Calculated properties

CH$_3$C(CH)O* → CH$_3$CO* + CH* on Ru(0001) was studied in RPBE//rev-vdW-DF2 (remark: not checked against measurements), where its reaction energy (each species adsorbed separately) equals -0.16 eV.